Simulation summary

At the transition-state theory on ωB97M-V//r2SCAN+rVV10 level, the reaction Ga(CH3)3(g) → Ga(CH3)2* + CH3* (dissociative adsorption; Ga(CH3)2 goes to the N atom and CH3 to the Ga atom) at two bonded surface atoms (bare Ga and bare N) on clean GaN(10-10), with one Sc atom in the nearest like top site that isn't bonded to the site (1.32 nm² cell) (remark: r2SCAN+rVV10 missed its lab check on barriers) shows a log10 k (s⁻¹) for barrier crossing from the adsorbed state, 700 °C of 11.9, a log10 k (s⁻¹) for barrier crossing from the adsorbed state, 900 °C of 12.0 and a log10 k (s⁻¹) for barrier crossing from the adsorbed state, 1100 °C of 12.1.
According to transition-state theory on rev-vdW-DF2//r2SCAN+rVV10, the reaction SbH2* → SbH* + H* (decomposition of an adsorbed fragment; the group's H moves to a surface Ge atom that is bonded to its site, and its Sb atom bonds to a surface Ge atom that is bonded to its site) at neighbouring atoms of two dimers in one row (Ge-SbH2 and Ge-H) on otherwise clean Ge(001)-2×1 (2.56 nm² cell) (remark: r2SCAN+rVV10 missed its lab check on barriers; a state with two lone dangling bonds may have a lower, spin-polarized form) has a log10(k/s⁻¹) at 300 °C of 10.9, a log10(k/s⁻¹) at 400 °C of 11.1 and a log10(k/s⁻¹) at 500 °C of 11.2.
At the transition-state theory on rev-vdW-DF2//r2SCAN+rVV10 level, the reaction O-H* + O-ZnCl* → (O)2Zn* + HCl (later ligand exchange; following O-H* + ZnCl2 → O-ZnCl* + HCl; the grafted Zn is bonded to one O and one OH of the surface) on amorphous SiO₂ surface with an OH density of 4.1 nm⁻² (periodic surface cell, 1.45 nm²) (remark: r2SCAN+rVV10 missed its lab check on barriers; a lower path may exist; may be largely strain; one patch of a glass that a learned potential made; the products lie above the transition state; the saddle may be that of another motion) shows a log10(k/s⁻¹) at 100 °C of -6.5, a log10(k/s⁻¹) at 200 °C of -2.3, a log10(k/s⁻¹) at 300 °C of 0.5 and a log10(k/s⁻¹) at 400 °C of 2.4.
At the transition-state theory on RPBE//r2SCAN+rVV10 level, the reaction AlCl3(g) → AlCl2* + Cl* (dissociative adsorption; AlCl2 goes to the N rest atom and Cl to the Al adatom) at an adatom and the nearest rest atom (bare Al and bare N) on clean Al-adatom-reconstructed AlN(000-1)-2×2 (slab area 1.00 nm² per cell) (remark: r2SCAN+rVV10 missed its lab check on barriers) shows a log10 k for the surface reaction of the adsorbed reactant (k in s⁻¹, 1100 °C) of 11.9, a log10 k for the surface reaction of the adsorbed reactant (k in s⁻¹, 1350 °C) of 12.2 and a log10 k for the surface reaction of the adsorbed reactant (k in s⁻¹, 1600 °C) of 12.3.
According to transition-state theory on HSE06-D3(BJ)//r2SCAN+rVV10, the reaction SiH3(NiPr2) → SiH3* + NiPr2* (dissociative adsorption) on clean Si(100) p(2×2) with buckled dimers (slab area 1.18 nm² per cell) (remark: r2SCAN+rVV10 missed its lab check on barriers; the path was followed in a higher electronic state) has a log10 k for the surface reaction of the adsorbed reactant (k in s⁻¹, 100 °C) of 7.5, a log10 k for the surface reaction of the adsorbed reactant (k in s⁻¹, 200 °C) of 8.5, a log10 k for the surface reaction of the adsorbed reactant (k in s⁻¹, 300 °C) of 9.2 and a log10 k for the surface reaction of the adsorbed reactant (k in s⁻¹, 400 °C) of 9.7.
According to transition-state theory on rev-vdW-DF2//r2SCAN+rVV10, the reaction O-H* + O-La(OH)2* → (O)2La(OH)* + H2O (condensation; following O-H* + LaCp3 → O-La(C5H5)2* + CpH and then O-La(C5H5)2* + H2O → O-La(C5H5)(OH)* + CpH and then O-La(C5H5)(OH)* + H2O → O-La(OH)2* + CpH; the grafted La is bonded to one O and two OH of the surface) on hydroxylated (0001) slab of hexagonal La₂O₃ bearing 10.0 OH per square nanometer of surface (periodic surface cell, 1.20 nm²) (remark: not checked against measurements; the products lie above the transition state) has a log10(k/s⁻¹) at 100 °C of 4.7, a log10(k/s⁻¹) at 200 °C of 6.1, a log10(k/s⁻¹) at 300 °C of 6.9 and a log10(k/s⁻¹) at 400 °C of 7.6.
At the transition-state theory on RPBE//r2SCAN+rVV10 level, the reaction W(CO)5* → W(CO)4* + CO* (further dissociation; following W(CO)6 → W(CO)5* + CO*; the grafted W is bonded to four Cu of the surface) on adsorbate-free Cu(111) (periodic surface cell, 0.88 nm²) (remark: not checked against measurements) shows a log10(k/s⁻¹) at 100 °C of 2.1, a log10(k/s⁻¹) at 200 °C of 4.4, a log10(k/s⁻¹) at 300 °C of 5.9 and a log10(k/s⁻¹) at 400 °C of 6.9.
According to transition-state theory on r2SCAN+rVV10, the reaction BH3(g) → BH2* + H* (dissociative adsorption) at the two atoms of one dimer (bare Si and bare Si) on otherwise H-covered cubic SiC(001)-2×1 (3C polytype) (periodic surface cell, 1.52 nm²) (remark: this method missed its lab check on barriers) has a log10 k (s⁻¹) for barrier crossing from the adsorbed state, 1100 °C of 11.9, a log10 k (s⁻¹) for barrier crossing from the adsorbed state, 1350 °C of 12.0 and a log10 k (s⁻¹) for barrier crossing from the adsorbed state, 1600 °C of 12.1.
According to transition-state theory on HSE06-D3(BJ)//r2SCAN+rVV10, the reaction N-H* + GeH4 → N-GeH3* + H2 (first ligand exchange) on β-Si₃N₄(0001) terminated with 6.0 NH₂ and 6.0 NH groups per nm² (slab area 1.50 nm² per cell) (remark: r2SCAN+rVV10 missed its lab check on barriers) has a log10 k for the surface reaction of the adsorbed reactant (k in s⁻¹, 300 °C) of -4.2 and a log10 k for the surface reaction of the adsorbed reactant (k in s⁻¹, 400 °C) of -1.9.
At the transition-state theory on r2SCAN+rVV10 level, the reaction O-H* + O-Ga(OH)2* → (O)2Ga(OH)* + H2O (condensation; following O-H* + GaMe3 → O-GaMe2* + CH4 and then O-GaMe2* + H2O → O-GaMe(OH)* + CH4 and then O-GaMe(OH)* + H2O → O-Ga(OH)2* + CH4; the grafted Ga is bonded to one O and one OH of the surface) on hydroxylated m-HfO₂(-111), OH_t = 2.3 nm⁻² and OH_br = 2.3 nm⁻² (t = terminal, br = bridging) (periodic surface cell, 1.31 nm²) (remark: not checked against measurements; the products lie above the transition state) shows a log10(k/s⁻¹) at 100 °C of -3.9, a log10(k/s⁻¹) at 200 °C of -0.4, a log10(k/s⁻¹) at 300 °C of 1.8 and a log10(k/s⁻¹) at 400 °C of 3.4.
At the transition-state theory on ωB97M-V//r2SCAN+rVV10 level, the reaction O-H* + AlCl3 → O-AlCl2* + HCl (first ligand exchange) on amorphous Ta₂O₅ surface with an OH density of 4.7 nm⁻² (periodic surface cell, 1.27 nm²) (remark: r2SCAN+rVV10 missed its lab check on barriers; a higher saddle may lie on the way; one patch of a glass that a learned potential made; other bonds change too) shows a log10 k (s⁻¹) for barrier crossing from the adsorbed state, 100 °C of -2.4, a log10 k (s⁻¹) for barrier crossing from the adsorbed state, 200 °C of 0.8, a log10 k (s⁻¹) for barrier crossing from the adsorbed state, 300 °C of 3.0 and a log10 k (s⁻¹) for barrier crossing from the adsorbed state, 400 °C of 4.5.
At the transition-state theory on r2SCAN+rVV10 level, the reaction O-H* + O-AlCl2* → (O)2AlCl* + HCl (later ligand exchange; following O-H* + AlCl3 → O-AlCl2* + HCl; the grafted Al is bonded to one O and two OH of the surface) on hydroxylated (0001) surface of α-Al₂O₃ with a bridging OH density of 15.3 nm⁻² (periodic surface cell, 1.37 nm²) (remark: this method missed its lab check on barriers; the products lie above the transition state) shows a log10(k/s⁻¹) at 100 °C of 6.7, a log10(k/s⁻¹) at 200 °C of 7.9, a log10(k/s⁻¹) at 300 °C of 8.7 and a log10(k/s⁻¹) at 400 °C of 9.3.
At the transition-state theory on HSE06-D3(BJ)//r2SCAN+rVV10 level, the reaction C2H5* + H* → C2H6(g) (recombinative desorption) at two top atoms that face each other across a trough (Ga-C2H5 and P-H) on (110)-oriented GaP surface, otherwise free of adsorbates (slab area 1.25 nm² per cell) (remark: r2SCAN+rVV10 missed its lab check on barriers) shows a log10 of the barrier-crossing rate constant (k in s⁻¹) at 400 °C of 4.0, a log10 of the barrier-crossing rate constant (k in s⁻¹) at 550 °C of 5.6 and a log10 of the barrier-crossing rate constant (k in s⁻¹) at 700 °C of 6.8.
At the transition-state theory on rev-vdW-DF2//r2SCAN+rVV10 level, the reaction Cl* + H* → HCl(g) (recombinative desorption) at the two atoms of one dimer (Ge-Cl and Ge-H) on otherwise clean Si(001)-2×1, with its top three layers of Ge (periodic surface cell, 2.36 nm²) (remark: r2SCAN+rVV10 missed its lab check on barriers; the products lie above the transition state) shows a log10(k/s⁻¹) at 400 °C of 3.0, a log10(k/s⁻¹) at 600 °C of 5.4, a log10(k/s⁻¹) at 800 °C of 6.9 and a log10(k/s⁻¹) at 1000 °C of 7.9.
At the transition-state theory on RPBE//r2SCAN+rVV10 level, the etch step *OH + *OH → *O + H2O(g) (H2O forming from OH and a neighbouring OH; once the site has reacted with 2 HBr) on bare anatase TiO2(101) (1.16 nm² cell) (remark: not checked against measurements; the initial surface may have a lower form) shows a log10 of the barrier-crossing rate constant in s⁻¹ at 25 °C of -0.8, a log10 of the barrier-crossing rate constant in s⁻¹ at 250 °C of 4.8 and a log10 of the barrier-crossing rate constant in s⁻¹ at 600 °C of 7.8.
At the transition-state theory on r2SCAN+rVV10 level, the etch step *RuCl3 + *Cl → RuCl4(g) (the Ru is an adatom, and takes Cl from the terrace) on Ru(10-10) whose terrace holds 6.5 Cl atoms per nm² (0.92 nm^2 surface supercell) (remark: not checked against measurements; its electronic state is in doubt; r2SCAN+rVV10's magnetism here may be an artefact; the products lie above the transition state) shows a log10(k/s⁻¹) for barrier crossing at 25 °C of 3.8, a log10(k/s⁻¹) for barrier crossing at 250 °C of 7.4 and a log10(k/s⁻¹) for barrier crossing at 600 °C of 9.4.